Calculated properties

Formula, Space group, System, Method, Mean nearest-neighbour (NN) spacing [Å], Film thickness (nucleus to nucleus) [Å], Shortest interatomic contact [Å]
BaSn2Te3, "Pmc21, No. 26", "(110)-oriented surface, 12.3 Å thick layer", HSE06, 3.002, 11.70, 2.838